Compound  Space group  Case  Theory  Cell volume per atom [Å3/atom]
Co2CrFe3O8  R-3m  -  rigid-ion Morse (force field)  10.4
Nb3TiO8  #10  under uniaxial strain of +1.5% in the [001] direction  GGA-PBEsol  11.3